Compound	Symmetry	Case	Method	Result
Hf1 N1 Nb1 Si1	R3m	-	LDA	density of states N(E) averaged over approximately EF ± 0.2 eV 0.418 states/eV per atom; average vF 4.477 10⁵ m/s
Se3 Ta2	P2₁/m	biaxially strained by +1.2% in the (100) plane	PBEsol	density of states N(E) averaged over approximately EF ± 0.2 eV 0.410 states/eV per atom; energy relative to the unstrained structure 3.199 meV per atom; mean in-plane stress (negative in compression) 2.134 GPa
Pd1 Rh1 Y2	P4/mmm	-	LDA	density of states N(E) averaged over approximately EF ± 0.2 eV 0.626 states/eV per atom; average vF 5.147 10⁵ m/s
RhPdO₂ delafossite	-	uniaxially strained by -1% along [112̄0]	rev-vdW-DF2	density of states N(E) averaged over approximately EF ± 0.2 eV 0.172 states/eV per atom; average vF 5.132 10⁵ m/s